Crystal; Space group; Case; Method; Remark; Result
monoclinic Ga2S2Se; Cc; -3% biaxial strain in the (001) plane; PBEsol; -; "strain-induced change in total energy 9.720 meV per atom; mean in-plane normal stress in the tension-positive convention -2.584 GPa"
tetragonal SrCdSn2P4; I-4; -; HSE06; -; computed energy band gap 0.98 eV
rhombohedral LaCu; R-3m; on the lattice of SrCu; rev-vdW-DF2; doubtful; mean Fermi speed 2.510 10⁵ m/s
tetragonal Cu4As; I4/m; +2.4% uniaxial strain along [110], other dimensions held; r²SCAN; -; "average nearest-neighbour interatomic distance 2.559 angstrom; shortest As–neighbor distance in the first coordination shell 2.564 angstrom; longest As–X distance (X = first-shell neighbor) 2.672 angstrom"